Simulation summary

At the DFT-r2SCAN level, PtCoCaGe2 [I-4m2] shows a 11 component of the elastic stiffness tensor in Voigt notation of 176 GPa, a 12 component of the elastic stiffness tensor in Voigt notation of 47.1 GPa, a 13 component of the elastic stiffness tensor in Voigt notation of 71.4 GPa, a 33 component of the elastic stiffness tensor in Voigt notation of 170 GPa, a 44 component of the elastic stiffness tensor in Voigt notation of 53.3 GPa and a 66 component of the elastic stiffness tensor in Voigt notation of 39.2 GPa.

According to DFT-r2SCAN, SnNi3Ca2 [R-3m] has a density of states at the Fermi level of 0.57 per eV per atom.

At the DFT-r2SCAN level, Ga2InCo [Cmcm] shows a resistivity–mean free path product along the worst axis of 28.3 ×10⁻¹⁶ Ω m².

At the DFT-r2SCAN level, CuYGe2 [P2_1/m] shows a lightness in the CIE L*a*b* color space of 80, a color coordinate a* of 0.00, a CIELAB b* of 1 and a CIELAB chroma of 1.

According to r2SCAN+U, NpFeCa2O6 [P-1] has a magnetic moment of 0.50 Bohr magnetons per atom.

At the r2SCAN+rVV10 level, PtLa2Te [P6_3/mmc] shows a 5s-projected electron count per Te site in the occupied bands of 1.6, a mean energy of the filled tellurium 5s states measured from the Fermi level of -11.37 eV, a 5p-projected electron count per Te site in the occupied bands of 4.5 and a mean energy of the filled tellurium 5p states measured from the Fermi level of -3.00 eV.

At the DFT-r2SCAN level, ruthenium-99 Mössbauer spectra of Ru4YbB4 [I4_1/acd] shows a δ(Ru) relative to metallic Ru of -0.22 mm/s, a Ru quadrupole interaction eQV_zz of -0.50 mm/s, an EFG Vzz (Ru) of -6.39 ×10²¹ V/m² and a quadrupole asymmetry parameter for ruthenium of 0.50.

At the DFT-r2SCAN level, Pt5HfSi [P4/mmm] shows a reflectance (λ = 450 nm) of 62 %, a reflectance (λ = 550 nm) of 56 %, a reflectance (λ = 633 nm) of 59 % and a reflectance (λ = 650 nm) of 59 %.

At the DFT-r2SCAN level, NaTi2O6As [C2/c] shows a Ti quadrupolar coupling magnitude of 16.6 MHz, a highest ν_NQR(Ti) of 3.23 MHz, an EFG Vzz (As) of -25.7 ×10²¹ V/m², a quadrupole asymmetry parameter for arsenic of 0.45, an As quadrupolar coupling magnitude of 193 MHz and a highest ν_NQR(As) of 99.7 MHz.

According to r2SCAN+rVV10, AuLa2Te [Cmcm] has an average volume of lanthanum atoms by Bader partitioning of 24.3 Å^3, an average volume of gold atoms by Bader partitioning of 33.5 Å^3 and an average volume of tellurium atoms by Bader partitioning of 40.7 Å^3.

According to DFT-r2SCAN, AlZn2AuLa [Imm2] has an atomic volume of 20.3 A^3/atom.

According to DFT-r2SCAN, Al4CaS7 [Pmn2_1] has an EFG Vzz (Ca) of -0.43 ×10²¹ V/m², a quadrupole asymmetry parameter for calcium of 0.65, a Ca quadrupolar coupling magnitude of 0.420 MHz and a highest ν_NQR(Ca) of 0.086 MHz.

At the DFT-r2SCAN level, Ir5RhHf6 [C2/m] shows a minimum Hf–Ir interatomic distance of 2.71 angstrom and a minimum Hf–Rh interatomic distance of 2.72 angstrom.

At the DFT-r2SCAN level, Ti3Sb [Pm-3n] shows a Ti local moment of 0.59 μB and a Sb local moment of -0.05 μB.

At the DFT-r2SCAN level, GaNi9Zr2 [P4/mmm] shows a modulus of elasticity in shear of 86.2 GPa, a Young's modulus E of 225 GPa, a Poisson ratio of 0.30, a density of 8.84 g/cm^3, a bulk modulus under hydrostatic loading of 192 GPa and an AU of 0.53.

At the DFT-r2SCAN level, InZn5Rh6 [Immm] shows a partial DOS of Rh 4d states at EF per eV and Rh atom of 0.63, a partial DOS of Zn 3d states at EF per eV and Zn atom of 0.020, a partial DOS of In 5s states at EF per eV and In atom of 0.052 and a partial DOS of In 5p states at EF per eV and In atom of 0.21.

According to DFT-HSE06, CuPdAs6 [C2/m] has a computed band gap Eg of 0.00 eV.

According to r2SCAN+rVV10, OsLi2CsBr8 [P-1] has an EFG Vzz (Cs) of -4.67 ×10²¹ V/m², a quadrupole asymmetry parameter for cesium of 0.13, a Cs quadrupolar coupling magnitude of 0.387 MHz, a highest ν_NQR(Cs) of 0.083 MHz, an EFG Vzz (Li) of -0.082 ×10²¹ V/m² and a quadrupole asymmetry parameter for lithium of 0.75.

According to r2SCAN+rVV10, NdSrCsBr6 [P-31c] has a minimum Nd–Br interatomic distance of 2.90 angstrom, a minimum Sr–Br interatomic distance of 3.03 angstrom and a minimum Cs–Br interatomic distance of 3.57 angstrom.

According to DFT-r2SCAN, Au8PdCa3 [R3m] has a partial DOS of Ca 3d states at EF per eV and Ca atom of 0.30, a partial DOS of Pd 4d states at EF per eV and Pd atom of 0.15 and a partial DOS of Au 5d states at EF per eV and Au atom of 0.096.

According to DFT-r2SCAN, Al3BN4 [Cm] has a m*h,b of 0.86 m_0, a valence-band hole effective mass at an angle of 12° to a of 2.5 m_0 and a hole effective mass at 12 degrees from the direction perpendicular to the ab plane of 4.2 m_0.

According to DFT-r2SCAN, CuCaGe2 [Cmcm] has an absorption cross section per unit volume of a small sphere in water from 400 to 700 nm of 18 μm²/μm³ and an absorption cross section per unit volume of a small sphere in water from 700 to 1350 nm of 6.5 μm²/μm³.

At the r2SCAN+U level, VSr2F7 [P2_1/c] shows a m*_DOS (electrons) of 11 m_0, an effective conduction band density of states (300 K) of 8.8e+20 per cm³, a splitting between the lowest CB and the next like-spin CB of 0.00 eV, an energy of the opposite-spin conduction band minimum above the CBM of 1.20 eV, a hole density-of-states effective mass of 15 m_0 and an effective density of states in the valence band at 300 K of 1.5e+21 per cm³.

At the DFT-r2SCAN level, AlGa3V4 [Pm] shows an enthalpy of formation of -0.27 eV/atom.